Crystal, System, Theory, Remark, Bader charge on the reacting N atom in the transition state [e], Bader charge on the reacting H atom in the transition state [e], Bader charge on the reacting C atom in the transition state [e]
amorphous Si3N4 with 4.3×10¹⁴ cm⁻² NH2 and 4.3×10¹⁴ cm⁻² NH, "reaction N-H* + IMe → N* and (IMe·H)* (IMe = 1,3-dimethylimidazol-2-ylidene), A = 1.16 nm² per cell", r2SCAN+rVV10, one patch of a glass that a learned potential made; the slab has a lower form, -2.19, 0.41, 0.87